First-principles data

compound	space group	system	method	remark	result
ordered GaP0.5As0.5	-	(110) surface slab, ca. 10 Å thick, outermost arsenic exchanged for antimony	DFT (PBEsol)	-	ionization potential (IP) 4.67 eV
La4ZnAl2	R-3m	(10-11) surface, 13.4 Å thick film	r2SCAN meta-GGA	-	DOS within ~0.2 eV of EF 0.953 states/eV per atom
AgBiSTe	P4/nmm	-	PET-MAD-S 1.6 (machine-learned potential)	doubtful: the cell is unstable against strain in DFT	elastic constant C11 71.51 GPa; elastic constant C12 43.00 GPa; elastic constant C13 29.80 GPa; elastic constant C33 48.40 GPa; elastic constant C44 -72.25 GPa
ZrTi2Nb6	C2/m	(010) surface, 6.9 Å thick film	AM05	doubtful: it includes the strain energy of another functional's geometry	surface energy σ 2.20 J/m²